{"formula": "VIBr", "sg": "I41md, #109", "xc": "r2SCAN+U", "largest atomic moment [μB]": 2.63, "magnetisation [T]": 0.00, "lead of parallel spins over the best other order [meV per magnetic atom]": -2.1}
{"formula": "LaCu5Si3", "sg": "Cmcm, #63", "xc": "DFT (r2SCAN)", "magnetic moment [μB per atom]": 0.0}
{"formula": "K2NaYBi2", "sg": "P-4m2", "xc": "r2SCAN+rVV10", "formation energy [eV per atom]": -0.7}
{"formula": "TlCa2LuO5", "sg": "C2/m, #12", "xc": "hybrid DFT (HSE06)", "theoretical least direct gap [eV]": 2.91}